* aqueous equilibrium [CeF3(H2O)3] + F⁻ + H2O ⇌ [CeF4(H2O)4]⁻: r2SCAN-D4/SMD//B3LYP-D4 with 12 explicit outer waters (remark: the same calculation in ωB97M-V/SMD missed its lab check; the method's mean absolute error on like measurements is 1.9 log units; Ce's f orbital was held fixed, which can move it by several kJ/mol) base-10 logarithm of the binding constant K at 25 °C 2.1
* CH₃CH₂CHC* dissociation to CH₃CHCHC* + H* on the RhAl(110) surface exposing both Al and Rh: optB88-vdW//rev-vdW-DF2 (remark: the same calculation in rev-vdW-DF2 missed its lab check) E_TS − E_IS, with the adsorbed reactant as initial state 0.91 eV
* missing O atom at the (010) 180° domain wall of ferroelectric orthorhombic HfO₂ (space group Pca2₁), with the tetragonal pattern reversed and the polar layers in register, which is locally Pbca, charge +2, defect at (0.25, 0.25, 0.25) of the non-polar parent's cell, 4-fold O site, one defect per 53 Å² of wall: PBEsol on r2SCAN+rVV10 geometries (remark: not checked against measurements; a lower form on the path isn't counted; uncorrected for its images' field, which can attract the wall) defect-to-DW binding energy (positive means attraction) -0.003 eV
* TiNiSi-type YPdAl, r2SCAN structure, axes b < a < c: r2SCAN with spin–orbit coupling + Boltzmann transport with a constant mean free path (remark: the same calculation in r2SCAN missed its lab check; a component's sign depends on the scattering that is assumed) ordinary Hall effect (OHE) coefficient in a weak a-axis magnetic field at 295 K (negative for electrons) -1.89 ×10⁻¹⁰ m³/C, weak-field ordinary Hall coefficient at 295 K with the magnetic field along the b axis -6.29 ×10⁻¹⁰ m³/C, low-field ordinary R_H (295 K, H ∥ c) 3.43 ×10⁻¹⁰ m³/C, directionally averaged low-field Hall coefficient R_0 at T = 295 K -1.58 ×10⁻¹⁰ m³/C
* CHCH₂CHC* dissociation to CCH₂CHC* + H* at the (0001) surface of ruthenium: harmonic transition-state theory on r2SCAN+rVV10//rev-vdW-DF2 (remark: the same calculation in rev-vdW-DF2 missed its lab check on barriers) decadic logarithm of the forward rate coefficient in s⁻¹ at 200 °C 11.7, decadic logarithm of the forward rate coefficient in s⁻¹ at 300 °C 12.0, decadic logarithm of the forward rate coefficient in s⁻¹ at 400 °C 12.2, log10 of the reverse reaction rate per site in s⁻¹ at unit coverages and 300 °C 6.9
* cubic C (#227), B substituting for C at the (111) coherent twin boundary, charge 0, with its carrier, as in a heavily doped crystal: r²SCAN QTAIM charge of B in the site adjacent to the fault plane 1.98 e, d_NN(B), site closest to fault plane 1.588 Å, Bader charge of B far from the fault 1.99 e, d_NN(B) far from the fault 1.576 Å, relaxation volume at a bulk-like site far from the fault plane 1.8 Å³
* CH₃ adsorbate on a clean NiAl(110) substrate, coverage 1.08 per nm², intact: RPBE (remark: the same calculation in r2SCAN+rVV10 missed its lab check) adsorption energy (negative if bound) -1.18 eV
* NO adsorbed on silanol-terminated α-quartz SiO₂(0001), 9.7 geminal Si–OH nm⁻², coverage 0.70 per nm², intact: ωB97M-V//r2SCAN+rVV10 (remark: the same calculation in r2SCAN+rVV10 missed its lab check) adsorption energy (negative if bound) -0.16 eV
* a-HfO₂ on monolayer MoS₂, O atom (bonded to 2 Hf at 1.99 to 2.02 Å with an angle of 153°; 1.7 Å from the defect's centre; 2.4 Å into the amorphous HfO2 from the interface) at an O vacancy (charge +2; 2.1 Å into the amorphous HfO2 from the interface) in a stack: PBEsol ΔSCF on HSE06+D3(BJ) geometries (remark: atoms' shifts narrowly missed their lab check; one small model of the interface; not converged with the cell's size) E_B − ⟨E_B⟩ for O 1s (average taken inside the amorphous HfO₂ without the defect) 0.15 eV, initial-state component of the O 1s binding-energy shift, referenced to the average peak position inside the pristine a-HfO₂ 0.32 eV
* non-crystalline InGaZnO₄, O atom (bonded to 2 In, 1 Ga and 1 Zn; 3.99 Å from the defect) at an O vacancy holding one H (charge +1; as H on metal; the missing O was bonded to 2 Ga and 1 Zn; nearest metals Zn at 2.2 Å, Ga at 2.2 Å, Ga at 2.4 Å, Zn at 2.8 Å and Ga at 3.2 Å): LAK on r2SCAN geometries (remark: such values missed their lab check; a learned potential made the glass) ¹⁷O NMR quadrupolar coupling parameter C_Q 2.39 MHz
* TiSi2 (Fddd), O migration by the interstitial mechanism, at the highest saddle for diffusion in three dimensions, O next to 3 Si and 1 Ti: r²SCAN vibrational quantum of O for the lower of two modes orthogonal to the reaction coordinate (rigid host) 40 meV, vibrational quantum of O for the higher of two modes orthogonal to the reaction coordinate (rigid host) 72 meV
* wurtzite Ga₀.₇₅Sc₀.₂₅N containing 8.33 at.% lanthanum relative to total cations, stress-free, one quasi-random Ga32Sc12La4N48 cell, uniform polarization reversal through the layered hexagonal structure: LDA (remark: the same calculation in r2SCAN+rVV10 missed its lab check; real films switch at far lower fields) intrinsic coercive field from the maximum slope of the switching path, forward 22.7 MV/cm, E_c,int from the path's maximum slope, backward direction 22.8 MV/cm
* a-SiCN:H with 39 at.% H (modeled as Si₃₆N₂₂C₂₈H₅₄), reaction Si-N + NH3 → Si-NH2 + H-N of one molecule with one Si-N bond, at one 1.77 Å bond picked for a low transition state, with the attacked Si bonded to 2 N and 2 C, and the leaving N to 1 H and 2 Si at angles of 116° and 118° to the bond, with the molecule beside it, before it reacts: r2SCAN+rVV10 (remark: the glass is a bond-switching model) Bader charge on Si at the site of attack 2.87 e, leaving N Bader charge -1.99 e, Bader charge of the nitrogen from the molecule -1.19 e, Bader charge on the transferred H atom 0.40 e
* gas-phase formation of Ga(HCOO)(CH₃)₂ and CH₄ from Ga(CH₃)₃ and HCOOH by protonolysis: PBE0-D3(BJ)//ωB97X-D3(BJ) (remark: the same calculation in ωB97M-V missed its lab check on activation energies) ΔH‡ (298 K, singlet path, vs. separated reactants) -35.9 kJ/mol
* ZnO:Hf (P6₃mc) with [Hf] = 8.8×10²⁰ cm⁻³ (2.08% of Zn sites), periodic array of neutral dopants, at the undoped r2SCAN lattice, no spin-orbit coupling: r²SCAN (remark: the same calculation in HSE06 missed its lab check) Fermi level with the valence band maximum set to zero 2.646 eV, increase in the optical absorption threshold energy 1.591 eV, optical effective mass of the conduction electrons 0.528 m0, ħω_p 2.15 eV
* amorphous GaZnO_x (Ga/Zn = 1/2), O atom (bonded to 2 Ga and 2 Zn; 3.14 Å from the defect) at an O vacancy (charge 0; the missing O was bonded to 2 Ga and 1 Zn; nearest metals Ga at 1.5 Å, Ga at 1.6 Å, Zn at 2.0 Å, Zn at 2.7 Å and Zn at 3.6 Å): r²SCAN (remark: not checked against measurements; a learned potential made the glass; with the core hole its sign may differ) O 1s XPS binding energy shift (initial-state approximation) referenced to the mean of all O sites in the defect-free film 0.30 eV, initial-state chemical shift of the O 1s XPS binding energy from the same atom's defect-free value 0.05 eV
* antipolar Pbca-HfO₂ with 6.25% of the host cations replaced by silicon, stress-free, one quasi-random Hf30Si2O64 cell: r²SCAN (remark: not checked against measurements) shortest edge length of the pseudo-cubic unit cell 4.989 Å, intermediate pseudocubic lattice constant 5.059 Å, longest pseudocubic lattice constant 5.189 Å
* Si(100)-(2×1), with one OH and one H on each dimer, and every OH on the same side of the row, O atom (in C5H8O2; bonded to C, and to Si of the surface; accepting an H bond from O) of reacted acetylacetone (enol) (inserted into a surface Si-Si bond), coverage 0.85 per nm²: r2SCAN on r2SCAN+rVV10 geometries (remark: other products may be lower) ground-state q_Bader(O) -1.41 e, atoms-in-molecules (AIM) charge on O with the core vacancy present and its charge counted -0.83 e, adsorbate Bader electron gain in the core-hole state (overstates charge transfer) 0.29
* aqueous cleavage of the Si-H bond of SiH(SiH3)2-H (a cluster model of silicon) by HF with H3O⁺, 3 further explicit waters, etchant at 1 mol/L, its parts already together, direct path with no adduct: r2SCAN-D4/SMD//B3LYP-D4 (remark: this method missed its lab check; the change with temperature is unreliable) decadic logarithm of the Eyring–Polanyi rate per bond in s⁻¹ at 80 °C with the pre-formed etchant complex at 1 mol dm⁻³ -2.1
* subsurface oxygen occupying an interstitial position in Si-terminated CoSi₂(111), the most weakly bound atom of an adsorbed layer of 4.0 O atoms/nm² (2 per cell), with the others left on the surface, most stable site 2.58 to 5.16 Å deep: rev-vdW-DF2 (remark: a whole plane shifted sideways, so it may depend on the slab's size) maximum host-atom displacement induced by all O atoms in the cell 0.59 Å, lattice distortion energy of the host per cell, induced by all O atoms together 2.32 eV
* amorphous InZnO_x (In/Zn = 1/2), Zn atom (neighbours O at 1.89, 1.92 and 1.92 Å; nearest metal Zn at 3.06 Å; 2.65 Å from the defect) at an O vacancy (charge +2; the missing O was bonded to 1 In and 3 Zn; nearest metals In at 2.3 Å, Zn at 2.4 Å, Zn at 2.5 Å, Zn at 2.7 Å and Zn at 3.3 Å): LAK on r2SCAN geometries (remark: such values missed their lab check; a learned potential made the glass) zinc-67 quadrupolar coupling C_Q 56.4 MHz, electric field gradient asymmetry parameter 0.04
* elementary step Co(CH₂CHCH₂)(CO)₃* → Co(CO)₃* + CH₂CHCH₂* on CoSi(100) with mixed Co/Si termination: harmonic transition-state theory on RPBE//rev-vdW-DF2 decadic logarithm of the forward rate coefficient in s⁻¹ at 200 °C 2.4, decadic logarithm of the forward rate coefficient in s⁻¹ at 300 °C 4.4, decadic logarithm of the forward rate coefficient in s⁻¹ at 400 °C 5.8, log10 of the reverse reaction rate per site in s⁻¹ at unit coverages and 300 °C -13.5, log10 of the reactive uptake coefficient per gas-surface collision at T = 300 °C -14.1
* alpha-Si₃N₄, Ti_Si, on the 6c site with 4 N neighbours at a mean 1.74 Å: r2SCAN with HSE06 band edges (remark: the carriers may be the host's own; a charge may not be stable; this method missed its lab check) lower end of the stable charge-state range -2 e
* pristine MgO(100), etch step HCl(g) → Cl (on 1 Mg) + H (on 1 O) (HCl splitting its H-Cl bond, starting over Mg and O), 1.41 nm² cell: r2SCAN+rVV10 E_HOMO − E_vac of the slab before reaction -5.47 eV, E_LUMO (slab, before reaction, vs. vacuum) -1.40 eV, outward dipole moment of the cell with the products adsorbed, relative to the unreacted surface -0.68 e Å